Computed values

r²SCAN+rVV10 gives tetragonal AgSrTe$_2$ in I4/mmm an absorptive part of the interband relative permittivity at 0.5 eV of 0.47, an absorptive part of the interband relative permittivity at 0.75 eV of 2.7, an absorptive part of the interband relative permittivity at 1 eV of 4.6, an absorptive part of the interband relative permittivity at 1.25 eV of 2.3, an absorptive part of the interband relative permittivity at 1.5 eV of 1.6 and an absorptive part of the interband relative permittivity at 2 eV of 1.5.